{"compound": "YTe3", "space_group": "Cmcm", "method": "HSE06", "calculated band gap [eV]": 0.00}
{"compound": "ordered Ba₀.₃Sr₀.₄Ca₀.₃", "space_group": "No. 6", "method": "r²SCAN", "calculated band gap [eV]": 0.00}
{"compound": "strontium americium oxide SrAmO₄", "space_group": "No. 57", "method": "HSE06", "calculated band gap [eV]": 1.66}
{"compound": "intermetallic TiTa₃Co₂", "space_group": "No. 42", "method": "r²SCAN", "calculated band gap [eV]": 0.00}
{"compound": "intermetallic Nb₄VW₅", "space_group": "No. 123", "method": "r²SCAN", "calculated band gap [eV]": 0.00}
{"compound": "intermetallic Cu₄In₃Sn", "space_group": "No. 25", "method": "r²SCAN", "calculated band gap [eV]": 0.00}
{"compound": "Zr₃O₃N₂", "space_group": "No. 36", "method": "GW (G₀W₀@r²SCAN)", "calculated band gap [eV]": 4.37}
{"compound": "gittinsite (CaZrSi₂O₇)", "method": "GW (G₀W₀@r²SCAN)", "calculated band gap [eV]": 7.79}
{"compound": "potassium cerium actinium selenide K₃Ce₂AcSe₆", "space_group": "No. 12", "method": "HSE06", "calculated band gap [eV]": 3.11}
{"compound": "Dy₂O₂(CN₂)", "space_group": "No. 164", "method": "HSE06", "remark": "4f levels left out", "calculated band gap [eV]": 5.18}
{"compound": "MgAl₂Si₆O₁₆", "space_group": "No. 1", "method": "HSE06", "calculated band gap [eV]": 6.67}
{"compound": "YSiO", "space_group": "No. 166", "method": "HSE06", "calculated band gap [eV]": 1.16}
{"compound": "SrNbAsO₆", "space_group": "No. 149", "method": "HSE06", "calculated band gap [eV]": 4.01}
{"compound": "strontium yttrium silver sulfide SrYAgS₃", "space_group": "No. 12", "method": "HSE06", "calculated band gap [eV]": 1.78}
{"compound": "intermetallic LaY₄Bi₅", "space_group": "No. 71", "method": "r²SCAN+rVV10", "calculated band gap [eV]": 0.00}
{"compound": "MnPS", "space_group": "Pmn21", "method": "HSE06", "calculated band gap [eV]": 0.00}
{"compound": "K₂PdF₄ (potassium tetrafluoropalladate(II))", "space_group": "No. 12", "method": "r²SCAN", "calculated band gap [eV]": 2.50}
{"compound": "intermetallic Mn₂FeRu", "space_group": "No. 139", "method": "r²SCAN", "calculated band gap [eV]": 0.00}
{"compound": "Mg4Pd2In5", "space_group": "P2/m", "method": "r²SCAN", "calculated band gap [eV]": 0.00}
{"compound": "cesium mercury sulfide Cs₂HgS₂", "space_group": "No. 55", "method": "HSE06", "calculated band gap [eV]": 3.29}
{"compound": "lead magnesium bromide Pb₂MgBr₆", "space_group": "No. 12", "method": "r²SCAN+rVV10", "calculated band gap [eV]": 3.34}
{"compound": "intermetallic Ni₃Pt₄Zn₂", "space_group": "No. 12", "method": "r²SCAN", "calculated band gap [eV]": 0.00}
{"compound": "C₁₁H₁₁NO₃S₂", "space_group": "No. 2", "method": "r²SCAN+rVV10", "calculated band gap [eV]": 1.84}
{"compound": "CuSe3O9", "space_group": "Cc", "method": "HSE06", "calculated band gap [eV]": 3.78}